4H-SiC (P63mc, No. 186), C_i-Ti_Si associate, 4H polytype, charge -2, Cs symmetry, local vibrational mode: the highest of 2, mainly a stretch of C-C by r2SCAN -> harmonic frequency ω 1356 cm^-1, vibrational frequency in the harmonic approximation with the defect's C labelled as ¹³C rather than ¹²C 1332 cm^-1, harmonic vibrational frequency with carbon-13 substituted for carbon-12 at a neighboring site 1.46 Å from the defect's carbon atom 1332 cm^-1
CH at an sulfur site in freestanding monolayer 2H-MoS2 by dielectric-dependent range-separated hybrid r²SCAN (remark: such values missed their lab check) -> (-/0) CTL above the VBM 0.89 eV, (-/0) CTL below the CBM 1.86 eV, CTL (0/-1) w.r.t. vacuum -5.77 eV
gas-phase dissociation Al(iPr)Cl2⁻ → AlCl2 + iPr⁻ by ωB97M-V//ωB97X-D3(BJ) (remark: not checked against measurements) -> dissociation energy D_0 4.28 eV
3C-SiC (F-43m) with Te on 1.56% of the Si sites (7.6×10²⁰ cm⁻³), periodic array of neutral dopants, at the undoped r2SCAN lattice, no spin-orbit coupling by HSE06 on r²SCAN geometries (remark: this method missed its lab check) -> Fermi level relative to the valence band maximum 2.741 eV, electron optical mass 0.363 m_0, bare plasma frequency ω_p 2.40 eV
clean (100)-oriented TiN surface, MoCl5 adsorbed on a full inhibitor layer of butyltrihydroxysilane (bound by Si(nBu)(OH)3 → SiC4H11O3* + ½ H2; 5.6 per nm²), at a gas pressure of 10 Pa, in a 1.78 nm² simulation cell by transition-state theory on r²SCAN+rVV10 (remark: not checked against measurements; the adsorbed precursor is ionized, so this holds only at about one per cell; with estimated vibrations) -> log10 of the equilibrium fractional coverage by the intact molecule at 400 °C, ignoring reactions -6.7
neutral F atom interacting with a neutral Ba atom in vacuum, lowest-energy electronic solution found, vs. two non-interacting atoms by scalar-relativistic ωB97M-V (remark: not checked against measurements) -> two-body interaction energy at 0.2 Å separation 8943.3 eV, two-body interaction energy at 0.25 Å separation 5502.9 eV, two-body interaction energy at 0.3 Å separation 3645.0 eV, two-body interaction energy at 0.35 Å separation 2540.0 eV, two-body interaction energy at 0.4 Å separation 1806.2 eV, two-body interaction energy at 0.45 Å separation 1303.5 eV
the reaction Si3H8* → SiH3SiHSiH3* + H* on Si-terminated IrSi(011) (axes b < a < c) by harmonic transition-state theory on rev-vdW-DF2 (remark: this method missed its lab check on barriers; it probably has a faster way to split; no saddle was found on the path) -> log10 of the reactive uptake coefficient per gas-surface collision at T = 300 °C 0.0
H-covered In0.5Ga0.5P(001)-2×2, band of the rock of PH2 bonded to P (one mode per cell) at the reacting site after the step PH3(g) + H* → PH2* + H2(g) (at a surface P atom; with one H on each dimer), supercell cross-section 1.3 nm² by rev-vdW-DF2 (remark: the product may have lower forms) -> harmonic frequency ω 715 cm^-1
Al3Ta intermetallic (I4/mmm, No. 139), complex of one Al atom on an Ta site and one Ta vacancy, Al3Ti-type structure by r2SCAN (remark: this method missed its lab check on diffusion in compounds) -> effective E_f of the defect in stoichiometric material at 300 °C 3.76 eV
amorphous InGaZnO4 (cooled at 3 K/ps), Ga atom (bonded to 4 O; 3.83 Å from the defect) at interstitial H (charge -1; as a hydroxyl; nearest metals Ga at 2.4 Å, Zn at 2.6 Å, Ga at 2.6 Å, In at 2.7 Å and In at 2.9 Å) by HSE06 on r²SCAN geometries (remark: such values missed their lab check; a learned potential made the glass; metals trap two of the electrons, and in HSE06 such forms are almost never as stable as charge +1; includes a lasting rearrangement of the glass) -> quadrupole interaction constant C_Q of the ⁷¹Ga nucleus 22.6 MHz
HBr adsorbed on bare AlN(10-10), coverage 1.08 per nm², reacted: split into Br (on Al) and H (on N), 1 Br-H bond opened by HSE06-D3//r²SCAN+rVV10 (remark: not checked against measurements; other products may be lower) -> ΔE_ads, reactive, from the gas phase (exothermic < 0) -3.65 eV
gaseous Os(OH)3⁻, singlet, anion of: trihydroxoosmium by ωB97X-D3(BJ) (remark: a ground state's spin is unsure) -> Os Hirshfeld charge -0.14 e, Hirshfeld q(OH) per ligand -0.29 e
single Cu adatom on the Co_0.75Cr_0.25 top layer of Co(0001) by RPBE (remark: not checked against measurements; the added element's arrangement is assumed) -> surface migration energy by the hopping mechanism, easiest direction 0.304 eV
an isolated pair of neutral Rb and Tc atoms, lowest electronic state found, spin-unrestricted by scalar-relativistic ωB97M-V (remark: unlike r2SCAN's) -> net number of unpaired spins at a separation of 0.3 Å 2, net number of unpaired spins at a separation of 1.6 Å 2, net number of unpaired spins at a separation of 1.8 Å 2, net number of unpaired spins at a separation of 2.2 Å 2
gallium zinc oxide (amorphous, 1 Ga per 1 Zn), Ga atom (bonded to 4 O; 3.63 Å from the defect) at interstitial H (charge -1; as H on metal; nearest metals Zn at 1.6 Å, Zn at 1.9 Å, Ga at 2.2 Å, Ga at 3.0 Å and Ga at 3.1 Å) by LAK on r²SCAN geometries (remark: such values missed their lab check; a learned potential made the glass; usually not the lowest form at this charge) -> quadrupole interaction constant C_Q of the ⁷¹Ga nucleus -8.5 MHz
a free-standing (011) film of 8 cation layers cut from polar orthorhombic (Pca21) HfO2, polar axis c, with 3 H2O taken up on each face and 1 × (H⁺ taken off on the positive face and H⁺ added on the negative face) per 37 Å² cell by r²SCAN+rVV10 (remark: not checked against measurements) -> mean Bader charge of H2O bound to no cations (at the polarization's negative face) 0.00 e, average cation–H2O bond length for 1-fold coordinated H2O on the negative polar surface 2.24 angstrom, average QTAIM charge of H2O with 1 cation neighbor at the surface with negative polarization charge 0.02 e
reaction SiO* → O* + Si* on Ru/Si-terminated CsCl-type RuSi(110) by rev-vdW-DF2 (remark: this method missed its lab check; a pose that displaces a surface atom is lower) -> barrier height from the adsorbed reactant to the transition state 0.83 eV
Hf0.5Zr0.5O2 in the tetragonal P42/nmc phase with 6.25% titanium substitution on the cation sublattice, epitaxially strained to the (111) plane of the polar phase at 0% biaxial strain, in its own lowest-energy orientation, single Hf15Zr15Ti2O64 SQS by PBEsol (remark: not checked against measurements) -> calculated E_gap (counting any defect levels) 3.46 eV
gaseous FeOF2⁻, sextet, anion of: difluorooxoiron by PBE0-D3(BJ)//ωB97X-D3(BJ) (remark: the quartet is spin-contaminated, so the true gap may differ much) -> ΔE_elec (quartet − sextet) 0.41 eV
Y-doped polar orthorhombic (Pca2_1) HfO2 with Y on 6.25% of cation sites, compensating vacancies on 1.56% and uncompensated vacancies on 1.56% of the O sites, no applied stress, Hf30Y2O62 quasirandom supercell (one configuration), homogeneous reversal via polar-spacer layer interchange by r²SCAN+rVV10 -> V/N_cation at the transition state 33.30 Å3, calculated E_gap (at the transition state) 1.53 eV
indium gallium oxide (amorphous, 1 In per 1 Ga), O atom (bonded to 2 In and 1 Ga; 3.68 Å from the defect) at an O vacancy holding two H (charge 0; as two H on metals; the missing O was bonded to 2 In and 1 Ga; nearest metals Ga at 1.9 Å, In at 2.1 Å, In at 2.2 Å, Ga at 3.6 Å and In at 3.7 Å) by r2SCAN (remark: such values missed their lab check; a learned potential made the glass) -> ¹⁷O quadrupole coupling constant (C_Q) 6.46 MHz, electric field gradient asymmetry parameter 0.20
one Al interstitial in phosphorus-doped silica glass with one P per eight Si, lowest-energy site per supercell, averaged over supercells by DD-PBE0 on r²SCAN geometries (remark: not checked against measurements; the glass is a bond-switching model) -> (+/3+) CTL above the VBM 3.50 eV
adsorbed Sn cluster of size n = 5 on Mo(110), most stable structure located, not reacted with the substrate by PBEsol (remark: the same calculation in r2SCAN+rVV10 missed its lab check; the program warned about an electronic state) -> cohesive energy per atom of the adsorbed cluster, including its bonding to the surface, vs. free atoms (positive = bound) 4.84 eV
polar o-HfO2 co-doped on the cation sublattice with In (12.5%) and Nb (12.5%), unstressed, one Hf24In4Nb4O64 SQS, uniform polarization inversion, SA-type oxygen displacement across the cation planes, Pbcm structure on the path by PBEsol (remark: not checked against measurements) -> polarization reversal barrier 146.9 meV per formula unit, E_reversed − E_initial (dopants fixed in place) 3.0 meV per formula unit, P_s = ΔP/2 along the c axis 68.2 μC/cm²
amorphous SiO2 surface with an OH density of 4.1 nm⁻², MoO2Cl2 adsorbed on a full inhibitor layer of 1,3-diisopropylimidazol-2-ylidene (bound by IiPr + H* → C9H17N2*; 0.7 per nm²), simulation cell cross-section 1.45 nm² by transition-state theory on ωB97M-V//r²SCAN+rVV10 (remark: not checked against measurements; one patch of a glass that a learned potential made; the slab has a lower form; with estimated vibrations) -> molecular desorption activation energy from the local Arrhenius slope at 400 °C 1.59 eV, log10 of the rate coefficient for molecular desorption in s⁻¹ at 250 °C 2.0, log10 of the rate coefficient for molecular desorption in s⁻¹ at 400 °C 5.4, log10 of the rate coefficient for molecular desorption in s⁻¹ at 550 °C 7.6
neutral As atom interacting with a neutral Kr atom in vacuum, most stable electronic state found within the spin-unrestricted approach by scalar-relativistic r²SCAN -> expectation value of the S² operator with the atoms 3.5 Å apart 3.75, expectation value of the S² operator with the atoms 3.75 Å apart 3.75
gaseous dichlorodioxomolybdenum (MoO2Cl2), Cl atom (bonded to Mo; one of 2 alike), isolated molecule by PBEsol ΔSCF on r²SCAN+rVV10 geometries (remark: its lab check passed, but lacked some of these elements) -> binding energy E_b of the chlorine 2p3/2 level with respect to the vacuum level on a scale anchored to one measured peak 206.57 eV, Cl 2p3/2 core-level shift (CLS) from the line of Cl bound to H in gas-phase HCl -0.82 eV
the reaction W(C2H4)F5* → WF5* + C2H4* on W(110) by harmonic transition-state theory on rev-vdW-DF2 (remark: this method missed its lab check on barriers; a bond is so stretched that an adsorbate may be little more than its pieces; the saddle is mainly another motion than the bond's breaking) -> log₁₀ of the forward rate constant k_f (s⁻¹) at 200 °C 10.8, log₁₀ of the forward rate constant k_f (s⁻¹) at 300 °C 11.1, log₁₀ of the forward rate constant k_f (s⁻¹) at 400 °C 11.4
In-Ga-Zn oxide (amorphous, 2:1:2 metal atomic ratio), O atom (bonded to 1 In and 2 Ga; 1.79 Å from the defect) at interstitial H (charge +1; as a hydroxyl; nearest metals Ga at 2.3 Å, Zn at 2.5 Å, In at 2.5 Å, Ga at 2.6 Å and Zn at 2.9 Å) by HSE06 on r²SCAN geometries (remark: such values missed their lab check; a learned potential made the glass) -> ¹⁷O quadrupole coupling constant (C_Q) 4.53 MHz
O_i in a TiN(001)/a-ZrO2/TiN(001) stack with 5.2 extra O atoms/nm², in the electrode, 2.3 Å from interface 1, 8.6×10¹³ cm⁻² by LAK (remark: one site in one model; the defect moves or rebonds away from this site; includes a wider rearrangement of the stack; not checked against measurements) -> E_f at the electrode's E_F (O2 molecule reference) 0.04 eV
gaseous AlCl2(PH3)⁻, singlet, in loosely held pieces, anion of: dichloro(phosphine)aluminium by ωB97X-D3(BJ) -> Al Hirshfeld charge -0.12 e, q_Hirshfeld per Cl atom -0.41 e
MgNi2Sn intermetallic (Fm-3m, No. 225) by r2SCAN (remark: not checked against measurements) -> ρ₀λ figure of merit in the constant-mean-free-path approximation 8.21 ×10⁻¹⁶ Ω m²